non-crystalline InGaZnO<sub>4</sub>, In atom (bonded to 6 O at 2.07 to 2.22 Å), melt-quench model no. 6, without defects by LAK on r²SCAN geometries (remark: such values missed their lab check, which had only other elements; a learned potential made the glass) -> quadrupole coupling C_Q of ¹¹⁵In 166 MHz